m-phase HfO2(001) on an amorphous SiO2 layer, Si atom (bonded to 3 O at 1.63 to 1.66 Å and 1 Si at 2.47 Å; 1.4 Å from the defect's centre; 5.7 Å into the amorphous SiO2 from the interface) at an O vacancy (charge 0; 4.9 Å into the amorphous SiO2 from the interface) in a stack by HSE06 ΔSCF (remark: atoms' shifts narrowly missed their lab check; one small model of the interface; the frozen core made Si's shifts 12% too large in test molecules) -> Si 2p BE shift vs. the same atom without the defect -0.63 eV
SiO2 on Si(110), Si atom (bonded to 3 Si at 2.35 to 2.39 Å and 1 As at 2.45 Å; bonded to the added As; 0.9 Å into the Si from the interface) at a Si dangling bond (backed by two O and one Si) with As in place of the Si (charge 0; 1.5 Å into the amorphous SiO2 from the interface) in a stack by HSE06 ΔSCF (remark: atoms' shifts narrowly missed their lab check; one small model of the interface; the frozen core made Si's shifts 12% too large in test molecules) -> Si 2p BE shift vs. the same atom without the defect 0.13 eV